DFT results

Calculations on orthorhombic Ti2HfBa3O9 (space group Cmmm, #65) with PBE yield a lattice constant a of 5.774 Å, a lattice constant b of 17.32 Å, a lattice constant c of 4.108 Å, a density of 6.711 g/cm³ and a mean distance to the nearest neighbour of 2.178 Å.

Calculations on a two-dimensional crystal of ZrHfSe4 with HSE06@PBE yield an electron affinity of 4.66 eV.

With PBE, we obtain for a two-dimensional crystal of GaCrBr6 a largest spin moment on one atom of 2.932 μB.

Calculations on rhombohedral ScInZn3O6 (space group R3m, #160) with PBEsol yield a hole mass (harmonic mean over directions) of 1.379 m_e.

Calculations on trigonal PtRb2C2 (space group P-3m1, #164) (on the lattice of K2PtC2) with PW91 (remark: doubtful) yield a hole mass (harmonic mean over directions) of 0.359 m_e.

Calculations on rhombohedral HgSr2B2O6 (space group R-3m, #166) (-1% biaxial strain in the (0001) plane) with r2SCAN (remark: doubtful) yield a hole mass (harmonic mean over directions) of 1.296 m_e.

With MACE-MPA-0+D3(BJ) (machine-learned potential), we obtain for rhombohedral AlLaH6 (space group R-3m, #166) a volume of 9.4 Å³/atom.

Calculations on orthorhombic Mn3Ta3Sb2 (space group Pmm2, #25) (+2.4% biaxial strain in the (010) plane) with PBE yield a longest distance from Sb to its first shell of neighbours of 3.018 Å and a strain normal to the (010) plane of -1.358 %.